Computed values

| compound | symmetry | case | functional | remark | result |
|---|---|---|---|---|---|
| cubic AsB | #216 | (111) coherent twin boundary, twinned by rotation, polarity preserved | HSE06 on r2SCAN geometries | not checked against measurements | fault energy per unit area 14.4 mJ/m² |
| the intrinsic stacking fault on (111) in a random fcc Cu0.75Au0.25 alloy | - | without segregation | r2SCAN meta-GGA | this method missed its lab check | SFE 44.4 mJ/m² |
| hexagonal Ti | #194 | (101̄2) coherent twin boundary | LDA on r2SCAN geometries | not checked against measurements | fault energy per unit area 322 mJ/m² |
| cubic Au | #225 | intrinsic stacking fault (ISF) on (111), 2% in-plane biaxial compression | r2SCAN meta-GGA | not checked against measurements | fault energy per unit area 6.4 mJ/m² |
| hexagonal InN | #186 | (0001) I2 intrinsic stacking fault, n-type, carrier concentration 10×10²⁰ cm⁻³ | r2SCAN meta-GGA | not checked against measurements | fault energy per unit area 71.6 mJ/m² |
| hexagonal AlN | #186 | IDB* inversion domain boundary on (101̄0), p = 10×10²⁰ cm⁻³ | PBEsol on r2SCAN geometries | not checked against measurements | fault energy per unit area 241 mJ/m² |
| hexagonal GaN | #186 | IDB* inversion domain boundary on (101̄0), stretched by 3% perpendicular to the plane, with the work term for that constant stress included | LDA on r2SCAN geometries | not checked against measurements | fault energy per unit area 297 mJ/m² |
| cubic Si | #227 | intrinsic stacking fault (ISF) on (111) | LDA on r2SCAN geometries | - | fault energy per unit area 36.2 mJ/m² |
| hexagonal BeO | #186 | IDB* inversion domain boundary on (101̄0), stretched by 3% perpendicular to the plane, with the work term for that constant stress included | PBEsol on r2SCAN geometries | not checked against measurements | fault energy per unit area 187 mJ/m² |
| SiC | F-43m | shifted antiphase boundary on (110), after sliding sideways from the ideal structure | LDA on r2SCAN geometries | not checked against measurements | fault energy per unit area 1712 mJ/m² |
| cubic Ir₃Ta | #221 | (111) SISF, one half-crystal displaced by 1/3[1̄1̄2] relative to the other | RPBE on r2SCAN geometries | the same calculation in r2SCAN missed its lab check | fault energy per unit area 14.9 mJ/m² |
| intrinsic stacking fault parallel to (111) in randomly alloyed cubic (zinc-blende) Cd₀.₇₅Mg₀.₂₅Te | - | neglecting segregation | PBEsol on r2SCAN geometries | the same calculation in r2SCAN missed its lab check | SFE 7.1 mJ/m² |
| the I2 stacking fault on (0001) in a random wurtzite Zn0.833Mg0.167O alloy | - | without segregation | HSE06 on r2SCAN geometries | the same calculation in r2SCAN missed its lab check | SFE 100 mJ/m² |
| hexagonal Be | #194 | (101̄1) coherent twin boundary | RPBE on r2SCAN geometries | not checked against measurements | fault energy per unit area 422 mJ/m² |
| GaAs | F-43m | coherent twin boundary on (111), a rotation twin, with 2×10²⁰ free holes per cm³ | LDA on r2SCAN geometries | not checked against measurements | fault energy per unit area 23.5 mJ/m² |
| hexagonal InP | #186 | I1 stacking fault on (0001) | r2SCAN meta-GGA | not checked against measurements | fault energy per unit area -11.2 mJ/m²; unrelaxed fault energy -11.0 mJ/m² |